Nb₁₂MoAl₃ (Pmmm), Hg incorporated on the Al sublattice (Hg_Al) (site 1 of 2), 1 in 6
functional: OFR2
remark: doubtful: it includes the strain energy of another functional's geometry
ΔE_sub: 0.99 eV

delafossite AgInO₂ (R3̄m), Hg incorporated on the In sublattice (Hg_In), 1 in 7
functional: N12
ΔE_sub: 4.35 eV